According to RPBE, intermetallic CoCuAl₂ (space group No. 67) has an average DOS within approximately ±0.2 eV of the Fermi level of 0.117 states/eV per atom. According to r²SCAN, CoMnSeTe (space group No. 156) has an average DOS within approximately ±0.2 eV of the Fermi level of 0.431 states/eV per atom, an average Fermi velocity of 4.173 10⁵ m/s, a spin polarization near the Fermi level of 34.95 % and a largest single-site spin moment (m_max) of 4.081 μ_B. At the LDA level, MoZrPCl (space group No. 25) shows an average DOS within approximately ±0.2 eV of the Fermi level of 0.462 states/eV per atom and an average Fermi velocity of 2.674 10⁵ m/s. According to r²SCAN, Zn₃PAs (space group No. 67) has an average DOS within approximately ±0.2 eV of the Fermi level of 0.123 states/eV per atom. At the AM05 level, MoSiC₂ (space group No. 186) (+2% equibiaxial strain in (10-10)) shows an average DOS within approximately ±0.2 eV of the Fermi level of 0.372 states/eV per atom. According to LDA, PbLi₂PAs (space group No. 99) has an average DOS within approximately ±0.2 eV of the Fermi level of 0.387 states/eV per atom. According to PBE, PdNiGe₂ (palladium nickel germanide) (space group No. 31) has an average DOS within approximately ±0.2 eV of the Fermi level of 0.300 states/eV per atom. At the r²SCAN level, PbSnTe₂ (lead tin telluride) (space group No. 51) (+1% (001) biaxial strain, out-of-plane dimension fixed) (remark: doubtful) shows an average DOS within approximately ±0.2 eV of the Fermi level of 0.057 states/eV per atom. At the r²SCAN level, Hg₂BaPAs (space group No. 99) shows an average DOS within approximately ±0.2 eV of the Fermi level of 0.102 states/eV per atom. At the r²SCAN level, ZrTaW₂N₄ (zirconium tantalum tungsten nitride) (space group No. 10) (at a pressure of 2.5 GPa) shows an average DOS within approximately ±0.2 eV of the Fermi level of 0.484 states/eV per atom. According to RPBE, GaAlNAs (space group P-6m2) (remark: doubtful) has an average DOS within approximately ±0.2 eV of the Fermi level of 0.052 states/eV per atom. At the r²SCAN level, HfVO₄ (hafnium vanadium oxide) (space group No. 123) shows an average DOS within approximately ±0.2 eV of the Fermi level of 0.117 states/eV per atom, a spin polarization near the Fermi level of 99.95 % and a largest single-site spin moment (m_max) of 1.099 μ_B.